Simulation summary

When ordered KSe<sub>0.25</sub>S<sub>0.75</sub> (space group P3m1, trigonal) is calculated with LDA (remark: doubtful: it includes the strain energy of another functional's geometry), the mixing enthalpy with respect to P63/mmc KS and P63/mmc KSe is 6.058 meV per atom.